Calculated properties

According to LAK ΔSCF on r²SCAN geometries, an In atom (with a share of the trapped electrons; neighbours O at 2.12, 2.17, 2.25 and 2.30 Å; nearest metal In at 2.85 Å; 4.11 Å from the defect) at interstitial H (charge -1; as a hydroxyl; nearest metals Zn at 2.5 Å, In at 2.5 Å, Zn at 2.6 Å, In at 2.7 Å and Zn at 2.7 Å) in amorphous In-Zn oxide (In:Zn = 1:3) (remark: not checked against measurements; a learned potential made the glass; it may ionize in a larger cell; metals trap two of the electrons, and in HSE06 such forms are almost never as stable as charge +1; without the cell's charged background, about 0.2 eV higher per unit of positive charge) has an In 3d XPS binding energy shift vs. the mean over In atoms in the defect-free film of -0.68 eV.